Simulation summary

## hydroxyl-terminated MgO(111) with 13.1 bridging OH groups per square nanometer, intact adsorbed GaMe3, coverage 1.09 per nm²
r2SCAN on r2SCAN+rVV10 geometries results
shift of the vacuum level by the adsorbate (relative to the adsorbate-free surface): 1.61 eV

## hydroxylated hexagonal La2O3(0001) with a surface OH concentration of 10.0 × 10¹⁴ cm⁻², adsorbed product of the step O-H* + InMe3 → O-InMe2* + CH4, coverage 0.83 per nm²
r2SCAN on r2SCAN+rVV10 geometries results
remark: one of several forms of this termination; the surface is metastable, as it has a lower form; the product may have lower forms
shift of the vacuum level by the adsorbate (relative to the adsorbate-free surface): 0.19 eV

## H–Si(100)(2×1) with one Si–H bond per dimer atom, adsorbed product of the step Si-H* + VO(OiPr)3 → Si-VO(OiPr)2* + iPrOH, coverage 0.85 per nm²
r2SCAN on r2SCAN+rVV10 geometries results
remark: the product may have lower forms
shift of the vacuum level by the adsorbate (relative to the adsorbate-free surface): -0.46 eV

## (101) face of alpha-cristobalite SiO2 carrying 4.9 hydroxyls per square nanometre as single silanols, adsorbed product of the step O-AlEt2* → O-AlHEt* + CH2=CH2 (earlier: AlEt3 monomer binds at O-H and loses Et as C2H6), coverage 0.61 per nm²
r2SCAN on r2SCAN+rVV10 geometries results
remark: the product may have lower forms
shift of the vacuum level by the adsorbate (relative to the adsorbate-free surface): 0.06 eV

## (0001) face of beta-Si3N4 bearing 6.0 NH2 and 6.0 NH species per square nanometre, intact adsorbed Cl2, coverage 0.67 per nm²
r2SCAN on r2SCAN+rVV10 geometries results
shift of the vacuum level by the adsorbate (relative to the adsorbate-free surface): 0.76 eV

## bare w-ZnO(10-10), reacted ClF3 (split into ClF2 (on O and Zn) and F (on Zn)), coverage 0.75 per nm²
r2SCAN on r2SCAN+rVV10 geometries results
remark: other products may be lower
shift of the vacuum level by the adsorbate (relative to the adsorbate-free surface): 0.18 eV

## Si0.5Ge0.5(100) with OH and H coadsorbed at the Si and Ge sites, respectively, of every dimer, on alternate sides of the row, intact adsorbed Hf(NMe2)4, coverage 0.82 per nm²
r2SCAN on r2SCAN+rVV10 geometries results
remark: one random arrangement of the alloy; at best metastable, as a reacted form is lower
shift of the vacuum level by the adsorbate (relative to the adsorbate-free surface): -0.45 eV

## bare GaN(10-10), reacted GaMe3 (split into CH3Ga (on Ga and N) and 2 × CH3 (on Ga)), coverage 1.01 per nm²
r2SCAN on r2SCAN+rVV10 geometries results
remark: other products may be lower
shift of the vacuum level by the adsorbate (relative to the adsorbate-free surface): -0.48 eV